Computed values

According to DFT (r2SCAN), TaNb₄C₄ (space group I4/m) has an ωp,min over all directions of 3.82 eV, an intraband plasma frequency maximised over crystal directions of 4.34 eV, an a-axis plasma frequency of 3.82 eV, a plasma frequency for light polarized along b of 3.82 eV, a c-axis plasma frequency of 4.34 eV and a Fermi velocity (RMS average) of 4.70 10⁵ m/s.
At the DFT (r2SCAN) level, Ta₅NbC₆ (space group C2/m) shows an ωp,min over all directions of 7.01 eV, an intraband plasma frequency maximised over crystal directions of 7.26 eV, an a-axis plasma frequency of 7.22 eV, a plasma frequency for light polarized along b of 7.08 eV, a c-axis plasma frequency of 7.12 eV and a Fermi velocity (RMS average) of 8.69 10⁵ m/s.